- MgTi5Al2 (Cmmm): r2SCAN density of states within about 0.4 eV of the Fermi level 0.998 states/eV per atom, highest zone-centre vibration of the computed cell 329.8 cm⁻¹, energy of mixing from Ti3Al and Mg3Al in the I4/mmm structure 45.31 meV/atom